TaMn2Ge in Fm-3m, (110) surface, 8.3 Å film / HSE06 / work function 4.36 eV
Ag₁₃Pd₃ in Amm2, Au_Ag defect (site 4 of 7), 1 out of 26 / r²SCAN+SOC (remark: doubtful: it includes the strain energy of another functional's geometry) / substitution energy -0.20 eV
W₂Nb₂STe₇ in P3m1, Cl_S defect, 1 out of 4 / vdW-DF2 / density of states within about 0.4 eV of the Fermi level 0.526 states/eV per atom
TaW3S4Se4 in Cm / SCAN+rVV10 / density of states within about 0.4 eV of the Fermi level 0.256 states/eV per atom
GaInAsSb in P4mm, (1 1 0) face, thickness t = 13.4 Å / PBEsol / density of states within about 0.2 eV of the Fermi level 0.379 states/eV per atom
HgMnK₂Cl₆ in P1̄, (1 1 0) face, thickness t = 10.8 Å / PBEsol (remark: not the ground state) / net magnetic moment 0.50 μB per atom
CdO in Pm3̄n, (1 1 1) face, thickness t = 7.2 Å / MACE-MPA-0+D3(BJ) (machine-learned potential) / surface energy 0.67 J/m² [observed: CdO (Fm-3m): mean surface energy 0.5 J/m² (rough surface enthalpy from heat of dissolution of powder, heat of solution calorimetry)]
Ca3Mg4Ge4 in C2/m, Al substituting for Ge (6-fold site), 1 in 12 / PBEsol / substitution energy 1.23 eV
Cd₃S₂Te in Cm, neutral v_S defect (site 1 of 4), 36-atom cell, μi = μi(pure element) / vdW-DF-cx (remark: doubtful: it includes the strain energy of another functional's geometry) / formation energy 2.87 eV
BaAs₂P in C2/m / mTASK / calculated widest gap near the Fermi level 1.498 eV / calculated gap between filled and empty levels 1.498 eV
double perovskite HfLa₂MgO₆, N_O defect (site 1 of 3), 1 out of 24 / DD-r²SCANH (remark: doubtful) / calculated widest gap near the Fermi level 3.493 eV
SnSi6CGe6 in P1, neutral Si vacancy (site 3 of 6), 28-atom cell, from the pure elements / r²SCAN / formation energy 1.40 eV